Computed values

We ran r2SCAN on the (101) surface of Li2EuSiTe4 (I-42m) and found that its surface energy is 0.37 J/m2.
We ran Boltzmann equation in r2SCAN on SrGeSe2 (P21/c) (temperature: 300, grain: 20) and found that its mean lattice thermal conductivity at 300 K by the Boltzmann equation in r2SCAN is 0.84 W/(m K), its lattice thermal conductivity in its worst direction at 300 K by the Boltzmann equation in r2SCAN is 0.70 W/(m K), its ratio of the best direction's lattice thermal conductivity to the worst's at 300 K by the Boltzmann equation in r2SCAN is 1.46, its mean width of the phonons, as a share of their frequency, at 300 K by the Boltzmann equation in r2SCAN is 7.34 %, its share of the lattice thermal conductivity that is tunnelling between modes at 300 K by the Boltzmann equation in r2SCAN is 27.20 % and its mean lattice thermal conductivity in r2SCAN at 300 K in grains of 20 nm is 0.641 W/(m K).
When monoclinic Ca2V3O8 (#12) is calculated with Boltzmann equation in r2SCAN+U (remark: without scattering by spins), the ratio of the best direction's lattice thermal conductivity to the worst's at 300 K by the Boltzmann equation in r2SCAN+U is 1.16, the lattice thermal conductivity in its worst direction at 300 K by the Boltzmann equation in r2SCAN+U is 5.50 W/(m K), the mean lattice thermal conductivity at 300 K by the Boltzmann equation in r2SCAN+U is 5.81 W/(m K) and the mean lattice thermal conductivity in r2SCAN+U at 300 K in grains of 50 nm is 3.6 W/(m K).
When Ba2Cu2O3 (C2/m) is calculated with HSE06, the formation energy is -1.75 eV/atom.
When the (10-14) surface of BaGaGe (P63/mmc) is calculated with r2SCAN+rVV10, the surface energy is 0.65 J/m2.
When rhombohedral CdZnSeS (#160) is calculated with r2SCAN's bands fitted to HSE06's (with spin-orbit coupling), the band gap of the bands used, in HSE06 with spin-orbit coupling is 1.49 eV.
We ran r2SCAN on the (10-13) surface of trigonal La2GdO3 (#164) and found that its surface energy is 0.98 J/m2.
When MgCd2ZnSe4 (I-4) is calculated with r2SCAN+rVV10, the volume is 26.2 Å³/atom.
When orthorhombic VWNi6 (#25) is calculated with r2SCAN (remark: the magnetic order is undecided), the largest atomic moment is 0.23 μB, the magnetisation is 0.00 T, the size of the spin polarisation at Fermi level is 0.00 % and the lead of parallel spins over the best other order is -1 meV per magnetic atom.
We ran r2SCAN on the (100) surface of tetragonal Ca2HfO4 (#138) and found that its ionization potential is 6.03 eV.
We ran r2SCAN on naldrettite (Pd2Sb) and found that its calculated band gap is 0.00 eV.
We ran r2SCAN+rVV10 on chalcopyrite-type CuPN2 and found that its shear modulus is 108 GPa and its Young's modulus is 280 GPa.